Computed values

## InGaZnO₄ in the amorphous phase, O atom (bonded to 1 In, 1 Ga and 1 Zn; 3.07 Å from the defect) at an O vacancy (charge 0; the missing O was bonded to 1 Ga and 3 Zn; nearest metals Ga at 1.5 Å, Zn at 1.5 Å, Zn at 2.6 Å, Zn at 2.7 Å and Ga at 3.6 Å)
DFT-r2SCAN results
remark: not checked against measurements; a learned potential made the glass; with the core hole its sign may differ
O 1s binding energy shift without final-state effects, relative to the O average in the defect-free film: -0.23 eV
defect-induced initial-state shift in the O 1s binding energy of the same atom: 0.26 eV